Simulation summary

| Compound | Space group | System | Theory | Remark | Trapping energy [eV] |
|---|---|---|---|---|---|
| monoclinic Ag$_2$CdGeTe$_3$Se | No. 8 | hole self-trapping | r²SCAN+rVV10 | no self-trapped carrier was found | 0.00 |